DFT results

formula	symmetry	theory	mean discharge potential against lithium with a lower cut-off of 0.05 V [V]	specific capacity for lithium down to 0.05 V [mAh/g]	volumetric change when discharged against lithium to a 0.05 V cut-off [%]
Ni3FeS4	C2/m	r²SCAN	1.83	595	97